Calculated properties

With r²SCAN, we obtain for Y₄SeS₅ [P1̄] a density of 3.723 g/cc, an average nearest-neighbor distance of 2.716 Å, a lattice parameter a of 6.814 Å, a b-axis length of 6.841 Å, a lattice parameter c of 6.859 Å and an average nearest-neighbor distance around Se (CN = 4) of 2.861 Å.
With HSE06, we obtain for YZnSbO [P4/nmm] an electron effective mass of 1.03 mₑ.
With HSEsol, we obtain for LaTaAs [P4/nmm] a volume per atom of 22.2 Å³/atom.
With r²SCAN, we obtain for Ga₃PSb₂ [P3m1] (+3% shear strain between [0001] and [11-20]) an average nearest-neighbor distance of 2.498 Å, a minimum distance from P to its nearest neighbors of 2.361 Å and a distance from phosphorus to the furthest atom in its first coordination sphere of 2.523 Å.
With r²SCAN, we obtain for YTiPtPd [F4̄3m] a formation energy from the elements of -0.77 eV atom⁻¹.
With PET-OMat-S (machine-learned potential), we obtain for Ca2AuGa [Fm-3m] a minimum optical phonon frequency ω_min at the Γ point (imaginary modes negative) of 63.74 cm⁻¹.
With r²SCAN, we obtain for CoPdNi2In [P3m1] a minimum optical phonon frequency ω_min at the Γ point (imaginary modes negative) of 110.4 cm⁻¹.
With HSE06, we obtain for Ti₂B [R3m] a DOS near EF (about ±0.2 eV) of 0.461 states/eV per atom.
With rVV10, we obtain for Hg₂AtBr₃ [Cm] a calculated band gap of 1.18 eV.
With PBEsol, we obtain for Y₃TaSe₇ [Cmcm] (remark: doubtful) a harmonic mean of the directional hole effective masses of 0.304 mₑ.
With PBEsol, we obtain for CaGa2SiPN3 [Cm] (remark: doubtful: the cell and its end members may not have kept one structure) a ΔE_mix vs. I4̄2m CaGa₂SiN₄ and I4̄2m CaGa₂SiP₄ of 91.99 meV atom⁻¹.
With r²SCAN, we obtain for SbRh₃ [Pm3̄m] (+2.4% biaxial strain in the (001) plane) a DOS near EF (about ±0.2 eV) of 0.529 states/eV per atom, an average band velocity magnitude at EF of 3.427 10⁵ m/s, an E(ε) − E(0) of 17.76 meV atom⁻¹ and a mean in-plane normal stress in the tension-positive convention of 7.493 GPa.
Calculations on Cu₉SnRh₂ [Immm] with LDA yield a calculated band gap of 0.00 eV.
Calculations on Hf2Zr8CuAu [I4/mmm] with SevenNet-0 (machine-learned potential) yield a GH of 12.28 GPa, a modulus of elasticity (Hill average) of 35.41 GPa, a maximum phonon frequency at Γ (simulation cell) of 167.9 cm⁻¹, a ΔE_mix vs. P4/mmm HfZr₄Cu and P4/mmm HfZr₄Au of 1.587 meV atom⁻¹, a Poisson's ratio (Voigt–Reuss–Hill average) of 0.442 and a speed of sound (longitudinal, polycrystalline) of 3.695 km/s.
With r2SCAN+rVV10, we obtain for SnZr₃STe₇ [P3m1] (-2.4% biaxial strain in the (0001) plane) a lattice parameter a of 3.881 Å, a lattice parameter c of 27.11 Å, a density of 6.186 g/cc, an average nearest-neighbor distance of 2.839 Å, a minimum distance from Sn to its nearest neighbors of 2.896 Å and a distance from tin to the furthest atom in its first coordination sphere of 2.896 Å.
With r²SCAN, we obtain for MgZnO₂ [C2/m] (at 10 GPa) a distance from zinc to the furthest atom in its first coordination sphere of 2.105 Å and a volume change of -4.823 %.